| Formula | Case | Method | Bond length from Ti to the ligand's alcohol O [Å] | Ti–O(carboxyl) bond length [Å] | Shortest titanium–water bond length [Å] | Maximum Ti–O(water) bond length [Å] |
|---|---|---|---|---|---|---|
| aqueous [Ti(C4H4O6)(H2O)4]⁺ | octahedral, doublet, ligand bound by 1 alcohol O and 1 carboxyl O, protonated at alcohol O and carboxyl O; ligand, in any protonation state: L-tartrate | B3LYP-D4/C-PCM with no outer waters | 1.864 | 2.075 | 2.101 | 2.147 |